* ordered Na0.5Li0.5WNF4 [P1, no. 1]: PBEsol, on the structure from r²SCAN, of the electrons alone, at long wavelengths refractive index n (PBEsol) 1.660, PBEsol-calculated refractive-index anisotropy Δn 0.395
* orthorhombic germanium selenide: PBEsol, on the structure from r²SCAN+rVV10, of the electrons alone refractive index n (PBEsol) 4.202, PBEsol-calculated refractive-index anisotropy Δn 0.150 [experiment: refractive index 4.25 (at 589 nm)]
* NaLaSnSe4 [Ama2, no. 40]: PBEsol, on the structure from r²SCAN+rVV10, of the electrons alone, at long wavelengths refractive index n (PBEsol) 2.810, PBEsol-calculated refractive-index anisotropy Δn 0.061